First-principles data

With r²SCAN+rVV10, we obtain for HfTaTe4 (No. 10) a volume-normalised absorption cross-section of a small spherical particle in water over 400–700 nm of 17 μm²/μm³ and a volume-normalised absorption cross-section of a small spherical particle in water over 700–1350 nm of 9.1 μm²/μm³.

With r²SCAN, we obtain for ScWSi (No. 62) a volume-normalised absorption cross-section of a small spherical particle in water over 400–700 nm of 12 μm²/μm³ and a volume-normalised absorption cross-section of a small spherical particle in water over 700–1350 nm of 4.7 μm²/μm³.

With r²SCAN, we obtain for Mg3Pd2Ga7 (No. 15) a formation energy of -0.4 eV atom⁻¹.

With r²SCAN, we obtain for Ca2PaIr2 (No. 15) an electronic density of states N(E_F) with SO coupling of 0.43 per eV per atom.

With r²SCAN shifted to the HSE06 gap, we obtain for KYTiO4 (Pbcm) a refractive index along the a axis at 589 nm of 2.05, a real part of the refractive index for E ∥ b at 589 nm of 2.00 and a real part of the refractive index for E ∥ c at 589 nm of 1.97.

With r²SCAN+U, we obtain for cubic Rb2MnF6 a formation energy of -2.9 eV atom⁻¹.

With r²SCAN+rVV10, we obtain for C24H30Cd2N2O10 (No. 2) a volume per atom of 9 Å3/atom.

With HSE, we obtain for TiBrCl3 (No. 31) a computed band gap of 4.1 eV.

With r²SCAN, we obtain for PdAuF6 (No. 14) an elastic shear modulus of 11.2 GPa, a tensile modulus of 29.9 GPa, a Poisson's ratio of 0.34, a density ρ of 6.13 g/cm3, a bulk modulus (K) of 30.5 GPa and a universal anisotropy factor A_U of 13.

With r²SCAN+rVV10, we obtain for C12H10Br6CuN2O2 (No. 14) a N 2p electron count per atom (filled states) of 4.3, a barycentre of the filled part of the N 2p band referenced to the valence band edge E_v of -6.65 eV, a H 1s electron count per atom (filled states) of 0.5, a barycentre of the filled part of the H 1s band referenced to the valence band edge E_v of -7.27 eV, a Cu 3d electron count per atom (filled states) of 9.3 and a barycentre of the filled part of the Cu 3d band referenced to the valence band edge E_v of -2.55 eV.

Calculations on CaMgZnIn (No. 216) with r²SCAN yield a Ca-3d N(E_F) per eV per Ca atom of 0.26, a Zn-3d N(E_F) per eV per Zn atom of 0.004, an In-5s N(E_F) per eV per In atom of 0.019 and an In-5p N(E_F) per eV per In atom of 0.39.

Calculations on Ca2Pd4GaAl3 (No. 115) with r²SCAN yield an unscreened Drude ħω_p of 5.33 eV, a smallest principal value of unscreened ħω_p of 4.05 eV, a position of the lowest plasmon resonance of 11.42 eV, a plasmonic quality factor −ε_1/ε_2 at 633 nm of 1.3, a solar-weighted absorptance of an optically thick sample of 25 % and a visible light transmittance of a 10 nm film of 37 %.

With r²SCAN, we obtain for Y6Ge3SeS2 (No. 12) an average Bader charge of Y of 1.77 e, an average Bader charge of Ge of -2.03 e, an average Bader charge of Se of -1.47 e and an average Bader charge of S of -1.53 e.

Calculations on TiCrB2 (No. 38) with r²SCAN yield an elastic constant C44 of 212 GPa, an elastic constant C55 of 218 GPa and an elastic constant C66 of 266 GPa.

With r²SCAN, we obtain for Li5NpSe5 (No. 12) an abs(m_spin) on Np (SOC) of 2.36 μ_B.

Calculations on Tl3BiSc2S6 (C2/m) with r²SCAN yield a computed E_g^dir of 1.90 eV and a computed band-gap energy (incl. SOC) of 0.72 eV.